Calculated properties

Task: estimate the r²SCAN result for a neutral vacancy on the O sublattice (VO) in Sr<sub>6</sub>ScGa(BO<sub>3</sub>)<sub>6</sub> (R-3) (O-rich limit).
Answer: defect formation enthalpy ΔH<sub>f</sub> 6.1 eV

Q: What does r²SCAN+rVV10 give for the (010) surface of AgCdGaTe3 (C2221)?
A: The surface energy γ is 0.4 J/m².

Q: What does r²SCAN give for the (103) surface of Ti4PdZn (P4/mmm)?
A: The E<sub>vac</sub> − E<sub>F</sub> is 4.3 eV.

Task: estimate the HSE result for Cu<sub>2</sub>SiSeS<sub>2</sub> (Cmc2<sub>1</sub>).
Answer: theoretical minimum vertical gap between the valence and conduction bands 2.40 eV and theoretical band-gap energy (incl. SOC) 2.20 eV

Q: What does r²SCAN+rVV10 give for Rb4CdP2 (R-3m)?
A: The volume per atom is 40 Å3/atom.

Task: estimate the r²SCAN result for chalcopyrite BeSnAs<sub>2</sub> (gap: HSE06, wavelength: 589, thickness: 500).
Answer: theoretical Kane parameter E<sub>p</sub> for the transition across the lowest direct bandgap 0.00 eV

Task: estimate the LDA result for the (001) surface of Zr2Ge (I4/mcm).
Answer: surface energy γ 2.2 J/m²

Task: estimate the r²SCAN result for L12 TiPt3 (Pm-3m).
Answer: magnetic moment 0.0 μB per atom